DFT results

## bare Cu(111), N atom (bonded to 3 C and Al) of intact adsorbed AlH3(NMe3), coverage 1.14 per nm²
r²SCAN on r²SCAN+rVV10 geometries results
remark: at best metastable, as a reacted form is lower; the hole is probably overscreened in this small cell
Bader charge of N (with the core hole, counting its charge): -1.20 e
adsorbate's gain of Bader electrons with the core hole (which overstates the charge transfer): 0.56

## hydroxylated wurtzite ZnO(0001) (5.6 bridging OH/nm²), N atom (in H3N2; bonded to 2 H and N, and to Zn of the surface; donating an H bond to O) of the adsorbed product of the step OH* + N2H4 → NHNH2* + H2O, adsorbed at a surface density of 0.92 × 10¹⁴ per cm²
r²SCAN on r²SCAN+rVV10 geometries results
remark: the slab has an unscreened polarization field; the product may have lower forms
Bader charge of N (ground state): -0.91 e
Bader charge of N (with the core hole, counting its charge): -0.98 e
adsorbate's gain of Bader electrons with the core hole (which overstates the charge transfer): 0.35

## fluorinated m-HfO2(001) with 7.6 bridging F/nm², N atom (bonded to 2 C and Hf; one of 2 alike) of intact adsorbed Hf(NMe2)4, adsorbed at a surface density of 0.95 × 10¹⁴ per cm²
r²SCAN on r²SCAN+rVV10 geometries results
remark: one of several forms of this termination; the surface is metastable, as it has a lower form
Bader charge of N (ground state): -1.29 e
Bader charge of N (with the core hole, counting its charge): -1.19 e
adsorbate's gain of Bader electrons with the core hole (which overstates the charge transfer): 0.16
range of the initial-state N 1s shifts over the like atoms (highest less lowest): 0.23 eV

## h-BN in P63/mmc, Be on B's site next to N on B's site, at the measured lattice, charge -1
r2SCAN results
Bader charge of N (one atom 2.6 Å from the defect's centre): -1.51 e
Bader charge of N (one atom 2.7 Å from the defect's centre): -2.25 e
Bader charge of N (one atom 3.1 Å from the defect's centre): -2.21 e
Bader charge of B (mean over 2 atoms 3.3 Å from the defect's centre): 2.21 e
Bader charge of B (mean over 2 atoms 3.4 Å from the defect's centre): 2.21 e
Bader charge of B (one atom 3.7 Å from the defect's centre): 2.21 e

## bare GaN(10-10), N atom (bonded to 3 H, and to Ga of the surface; donating an H bond to N) of intact adsorbed NH3, coverage 1.01 per nm²
r²SCAN on r²SCAN+rVV10 geometries results
Bader charge of N (ground state): -1.28 e
Bader charge of N (with the core hole, counting its charge): -1.32 e
adsorbate's gain of Bader electrons with the core hole (which overstates the charge transfer): 0.28

## beta-Si3N4, (Ge_Si–Ge_Si) defect complex, defect charge of -2
r2SCAN results
Bader charge of N (one atom 1.0 Å from the defect's centre): -1.87 e
Bader charge of N (one atom 2.0 Å from the defect's centre): -2.15 e
Bader charge of N (one atom 2.6 Å from the defect's centre, the lower in value of 2 sorts there): -2.23 e
Bader charge of N (mean over 2 atoms 2.6 Å from the defect's centre, the higher in value of 2 sorts there): -2.15 e
Bader charge of Si (mean over 2 atoms 2.6 Å from the defect's centre): 3.10 e
Bader charge of N (one atom 3.1 Å from the defect's centre): -2.10 e

## clean (10-10)-oriented AlN surface, N atom (in C9H24HfN3; bonded to 2 C and Hf) of reacted Hf(NEtMe)4 (split into C9H24HfN3 (on Al and N) and C3H8N (on Al)), adsorbed at a surface density of 0.59 × 10¹⁴ per cm²
r²SCAN on r²SCAN+rVV10 geometries results
remark: other products may be lower
Bader charge of N (ground state): -1.28 e
Bader charge of N (with the core hole, counting its charge): -1.21 e
adsorbate's gain of Bader electrons with the core hole (which overstates the charge transfer): 0.26

## MoP in No. 187, nitrogen trapped by the phosphorus vacancy, N coordinated by 6 Mo
r2SCAN results
Bader charge of N: -1.31 e
Bader volume of N: 11.2 Å³

## amorphous InGaZnO4 surface at a coverage of 6.9 OH per nm², N atom (in C12H33HfN4; bonded to 2 C and Hf; one of 2 alike) of reacted Hf(NEtMe)4 (turned into C12H33HfN4 (with H from the slab, on Ga and O)), adsorbed at a surface density of 0.43 × 10¹⁴ per cm²
r²SCAN on r²SCAN+rVV10 geometries results
remark: one small patch, and a learned potential made the glass; the surface is metastable, as it has a lower form; other products may be lower
Bader charge of N (ground state): -1.29 e
Bader charge of N (with the core hole, counting its charge): -1.20 e
adsorbate's gain of Bader electrons with the core hole (which overstates the charge transfer): 0.17
range of the initial-state N 1s shifts over the like atoms (highest less lowest): 0.07 eV